Simulation summary

compound & case & method & remark & result \\
\hline
surface reaction CCH$_2$CHC* + O* ⟶ CCHCHC* + OH* on the Ir(111) slab & - & rev-vdW-DF2 & - & C-H distance in the transition state (breaking bond) 1.42 Å; H-O distance in the transition state (forming bond) 1.26 Å; magnitude of the transition state's imaginary frequency (rigid slab) 1569 cm-1; net Bader charge on the adsorbate in the transition state -1.16 e; zero-point correction to the forward barrier -0.18 eV \\
reaction Ti(N(CH3)2)3(Cp)* → Ti(CH3NCH2)(N(CH3)2)2(Cp)* + H* on Si-terminated TiSi(210) (axes b < c < a) & - & rev-vdW-DF2 & - & C-H distance in the transition state (breaking bond) 1.72 Å; magnitude of the transition state's imaginary frequency (rigid slab) 616 cm-1; net Bader charge on the adsorbate in the transition state -0.43 e; zero-point correction to the forward barrier -0.12 eV \\
CH$_3$C(C)CHC(C)CH$_3$* → CH$_3$C(C)CHC(C)CH$_2$* + H* on Ru(0001) precovered with 3.9 O/nm² & 1.02 nm² cell & rev-vdW-DF2 & the layer rearranges into a higher form than its reference, and a lower one may exist & C-H distance in the transition state (breaking bond) 1.63 Å; magnitude of the transition state's imaginary frequency (rigid slab) 827 cm-1; net Bader charge on the adsorbate in the transition state -0.96 e; zero-point correction to the forward barrier -0.14 eV \\
surface reaction CH$_3$CH$_2$CH(a) → CH$_3$CH$_2$C(a) + H(a) on the Si termination of hexagonal MoSi$_2$(10-11) & - & rev-vdW-DF2 & - & C-H distance in the transition state (breaking bond) 1.59 Å; magnitude of the transition state's imaginary frequency (rigid slab) 995 cm-1; net Bader charge on the adsorbate in the transition state -1.43 e; zero-point correction to the forward barrier -0.16 eV \\
CH$_3$C(CH$_3$)NC(ad) → CH$_3$C(CH$_2$)NC(ad) + H(ad) on Ni/Si-terminated NiSi(111) precovered with 13.0 × 10¹⁴ Si atoms/cm² & 1.16 nm² cell & rev-vdW-DF2 & - & C-H distance in the transition state (breaking bond) 1.59 Å; magnitude of the transition state's imaginary frequency (rigid slab) 985 cm-1; net Bader charge on the adsorbate in the transition state -2.41 e; zero-point correction to the forward barrier -0.16 eV \\
transfer of one H atom from adsorbed cyclo[CH$_2$CH$_2$CHCHCH] to the Si-terminated (10-12) face of TaSi$_2$ to leave adsorbed CpH & - & rev-vdW-DF2 & - & C-H distance in the transition state (breaking bond) 1.64 Å; magnitude of the transition state's imaginary frequency (rigid slab) 928 cm-1; net Bader charge on the adsorbate in the transition state -0.75 e; zero-point correction to the forward barrier -0.15 eV \\
reaction Rh(acac)(cod)* → Rh(CH3C(O)CHC(CH2)O)(cod)* + H* on Rh(111) precovered with 10.2 H per nm² & 1.57 nm² cell, acac: acetylacetonate, cod: 1,5-cyclooctadiene & rev-vdW-DF2 & - & C-H distance in the transition state (breaking bond) 1.49 Å; magnitude of the transition state's imaginary frequency (rigid slab) 887 cm-1; net Bader charge on the adsorbate in the transition state -0.28 e; zero-point correction to the forward barrier -0.14 eV \\
reaction RhCp(CO)2* → Rh(cyclo[CCHCHCHCH])(CO)2* + H* on Al/Rh-terminated RhAl(110) & - & rev-vdW-DF2 & - & C-H distance in the transition state (breaking bond) 1.57 Å; magnitude of the transition state's imaginary frequency (rigid slab) 795 cm-1; net Bader charge on the adsorbate in the transition state -0.86 e; zero-point correction to the forward barrier -0.18 eV \\
C$_2$H$_5$(ads) → C$_2$H$_4$(ads) + H(ads) on the Ni(111) surface & - & rev-vdW-DF2 & - & C-H distance in the transition state (breaking bond) 1.47 Å; magnitude of the transition state's imaginary frequency (rigid slab) 891 cm-1; net Bader charge on the adsorbate in the transition state -0.25 e; zero-point correction to the forward barrier -0.13 eV \\
reaction Co(iPr-amd)2* → Co(CH3CH(CH3)NC(CH2)NCH(CH3)CH3)(iPr-amd)* + H* on Si-terminated CoSi2(111) precovered with 5.4 Cl per nm² & 1.49 nm² cell, iPr-amd: N,N'-diisopropylacetamidinate & rev-vdW-DF2 & - & C-H distance in the transition state (breaking bond) 1.59 Å; magnitude of the transition state's imaginary frequency (rigid slab) 1284 cm-1; net Bader charge on the adsorbate in the transition state 0.16 e; zero-point correction to the forward barrier -0.16 eV \\
decomposition of adsorbed cyclo[C(CH$_2$CH$_3$)CH$_2$CH$_2$CH$_2$CH] to adsorbed cyclo[C(CH$_2$CH$_3$)CH$_2$CH$_2$CHCH] and adsorbed H on Si-terminated IrSi(011) (cell axes b < a < c) & - & rev-vdW-DF2 & - & C-H distance in the transition state (breaking bond) 1.34 Å; magnitude of the transition state's imaginary frequency (rigid slab) 523 cm-1; net Bader charge on the adsorbate in the transition state -0.16 e; zero-point correction to the forward barrier -0.17 eV \\
reaction Mo(N(CH3)2)* + O* → Mo(CH3NCH2)* + OH* on Mo(321) & - & rev-vdW-DF2 & - & C-H distance in the transition state (breaking bond) 1.48 Å; H-O distance in the transition state (forming bond) 1.17 Å; magnitude of the transition state's imaginary frequency (rigid slab) 1293 cm-1; net Bader charge on the adsorbate in the transition state -1.08 e; zero-point correction to the forward barrier -0.15 eV \\
CH$_3$N(CH)CHCN(CH$_3$)CH$_3$(ads) → CH$_3$N(CH)CHCN(CH$_2$)CH$_3$(ads) + H(ads) on the Co(0001) surface & - & rev-vdW-DF2 & - & C-H distance in the transition state (breaking bond) 1.48 Å; magnitude of the transition state's imaginary frequency (rigid slab) 1010 cm-1; net Bader charge on the adsorbate in the transition state -1.00 e; zero-point correction to the forward barrier -0.17 eV \\
CH$_3$CH$_2$CH* → CH$_3$CH$_2$C* + H* on the Al-terminated Al$_3$Ti(110) surface & - & rev-vdW-DF2 & - & C-H distance in the transition state (breaking bond) 1.64 Å; magnitude of the transition state's imaginary frequency (rigid slab) 754 cm-1; net Bader charge on the adsorbate in the transition state -2.08 e; zero-point correction to the forward barrier -0.15 eV \\
CH$_3$CCH(ads) → CH$_2$CCH(ads) + H(ads) on the Cu(111) surface & - & rev-vdW-DF2 & - & C-H distance in the transition state (breaking bond) 1.69 Å; magnitude of the transition state's imaginary frequency (rigid slab) 1086 cm-1; net Bader charge on the adsorbate in the transition state -0.64 e; zero-point correction to the forward barrier -0.18 eV \\
decomposition of Ni(CH$_2$CHCH$_2$)* to Ni(CH$_2$CHCH)* + H* on the Al/Ni termination of NiAl(110) in the presence of preadsorbed aluminum (12.8 atoms/nm²) & 0.94 nm² cell & rev-vdW-DF2 & the barrier may be too high, as the path starts above the reactants' lowest state; the surface itself rearranges; the barrier may be too low, as DFT didn't follow the whole path & C-H distance in the transition state (breaking bond) 1.81 Å; magnitude of the transition state's imaginary frequency (rigid slab) 756 cm-1; zero-point correction to the forward barrier -0.19 eV \\